DFT results

At the r²SCAN + transition-state theory with a kT/h prefactor level, a trivalent silicon defect bonded to three carbon atoms near the interface of SiO₂ on the polar faces of 4H-SiC (0.8 Å into the 4H-SiC from interface 1, the Si face, (0001), of 4H-SiC against SiO2, total charge 0, reaction: Si• + HF → Si-F + H) (remark: one path at one site in one model; the released atom ends up bonded, not free; more than one step, with one saddle converged; not checked against measurements) shows a log10 k_f (k_f in s⁻¹, ZPE-corrected) at 125 °C of 0.7, a log10 k_f (k_f in s⁻¹, ZPE-corrected) at 400 °C of 5.9, a zero-point-corrected log10 of the reverse reaction rate in s⁻¹ at 125 °C of -22.6 and a zero-point-corrected log10 of the reverse reaction rate in s⁻¹ at 400 °C of -7.9. According to RPBE + transition-state theory with a kT/h prefactor, a regular near-interface Si–Si bond in SiO₂/Si(001) model 3 (1.6 Å into the Si from interface 1, total charge 0, reaction: Si-Si + HF → Si-F + H-Si) (remark: one path at one site in one model; an end point may not be fully relaxed; not checked against measurements) has a log10 k_f (k_f in s⁻¹, ZPE-corrected) at 125 °C of -7.9, a log10 k_f (k_f in s⁻¹, ZPE-corrected) at 400 °C of 0.9, a zero-point-corrected log10 of the reverse reaction rate in s⁻¹ at 125 °C of -8.7 and a zero-point-corrected log10 of the reverse reaction rate in s⁻¹ at 400 °C of 0.4. According to HISS + transition-state theory with a kT/h prefactor, V_O near the a-SiO₂/a-InGaZnO₄ interface, model 2 (5.3 Å into the amorphous SiO2 from interface 2, total charge 0, reaction: Si-Si + H2 → Si-H + H-Si) (remark: one path at one site in one model; may include a change elsewhere in the stack; not checked against measurements) has a log10 k_f (k_f in s⁻¹, ZPE-corrected) at 125 °C of -9.8, a log10 k_f (k_f in s⁻¹, ZPE-corrected) at 400 °C of -0.3, a zero-point-corrected log10 of the reverse reaction rate in s⁻¹ at 125 °C of -33.5 and a zero-point-corrected log10 of the reverse reaction rate in s⁻¹ at 400 °C of -14.3. According to HSE06 + transition-state theory with a kT/h prefactor, a Si dangling bond (backed by two O and one Si) near the interface of SiO2 on Si0.75Ge0.25(110) strained to Si (1.4 Å into the amorphous SiO2 from interface 1, total charge 0, reaction: Si• + NH3 → Si-NH2 + H) (remark: one path at one site in one model; the released atom ends up bonded, not free; an end point may not be fully relaxed; more than one step, with one saddle converged; not checked against measurements) has a log10 k_f (k_f in s⁻¹, ZPE-corrected) at 125 °C of 10.8 and a log10 k_f (k_f in s⁻¹, ZPE-corrected) at 400 °C of 11.9.